First-principles data

Crystal; Symmetry; Theory; Result
rhombohedral LiYTe2; No. 166; DFT-PBEsol; θ_D from elastic constants 222.9 K
rhombohedral AuSiAs; No. 160; PET-OMAD-S (machine-learned potential); lowest Γ-point phonon frequency excluding acoustic modes (imaginary reported as negative) 87.55 cm^-1